Simulation summary

compound, symmetry, system, functional, remark, result
CoP, -, "(100) thin film, thickness ≈ 8 Å", WC, -, "near-Fermi-level density of states (DOS, window half-width ≈ 0.2 eV) 0.647 states/eV per atom"
HgTe(100), I-4m2, t_film = 5.9 Å, r2SCAN+rVV10, -, "near-Fermi-level density of states (DOS, window half-width ≈ 0.2 eV) 0.359 states/eV per atom"
HfTiGeSi3, -, "(100) film, about 9 Å thick (on the ordered crystal's own axes), with Pt for the outermost Ge", PBEsol, -, "near-Fermi-level density of states (DOS, window half-width ≈ 0.2 eV) 0.560 states/eV per atom"
GeSiW, I4mm, -, r2SCAN, -, "near-Fermi-level density of states (DOS, window half-width ≈ 0.2 eV) 0.106 states/eV per atom"
Ge₂PdPt(010), Pmc2₁, t_film = 18.8 Å, PBE, -, "near-Fermi-level density of states (DOS, window half-width ≈ 0.2 eV) 0.454 states/eV per atom"
NTa, -, "(11-20) thin film, t ≈ 9 Å, outermost Ta atoms replaced with W", RPBE, -, "near-Fermi-level density of states (DOS, window half-width ≈ 0.2 eV) 0.450 states/eV per atom"
BeGePAs, R3m, -, r2SCAN+D3(BJ), -, "near-Fermi-level density of states (DOS, window half-width ≈ 0.2 eV) 0.047 states/eV per atom"
rutile O₂V(100), -, t_film = 9.1 Å, r2SCAN+rVV10, -, "near-Fermi-level density of states (DOS, window half-width ≈ 0.2 eV) 0.323 states/eV per atom; spin polarization P close to the Fermi level 100 %"
MnCo2, P-3m1, "(0001) surface, 11.8 Å film", WC, doubtful, "near-Fermi-level density of states (DOS, window half-width ≈ 0.2 eV) 1.581 states/eV per atom"
AgAl₂Co, P4/mmm, -, LDA, -, "near-Fermi-level density of states (DOS, window half-width ≈ 0.2 eV) 0.463 states/eV per atom; spin polarization P close to the Fermi level -3.45 %; maximum atom-resolved spin moment 0.331 Bohr magnetons"
FeSb(11-20), P6₃/mmc, t_film = 6.0 Å, PBE, -, "near-Fermi-level density of states (DOS, window half-width ≈ 0.2 eV) 1.473 states/eV per atom; spin polarization P close to the Fermi level -58.89 %; maximum atom-resolved spin moment 2.538 Bohr magnetons"
BLaNNi(001), P4/nmm, t_film = 22.1 Å, vdW-DF2, -, "near-Fermi-level density of states (DOS, window half-width ≈ 0.2 eV) 0.490 states/eV per atom"
tetragonal Ge₂Mo(001), -, t_film = 16.4 Å, rSCAN, -, "near-Fermi-level density of states (DOS, window half-width ≈ 0.2 eV) 0.372 states/eV per atom"
CNZr₂(110), P4/mmm, t_film = 7.0 Å, RPBE, -, "near-Fermi-level density of states (DOS, window half-width ≈ 0.2 eV) 0.289 states/eV per atom"
rammelsbergite (As₂Ni), Pnnm, -, r2SCAN, -, "near-Fermi-level density of states (DOS, window half-width ≈ 0.2 eV) 0.375 states/eV per atom"
zinc-blende Sn₀.₅Ge₀.₅, -, -, PBE, doubtful, "near-Fermi-level density of states (DOS, window half-width ≈ 0.2 eV) 0.038 states/eV per atom"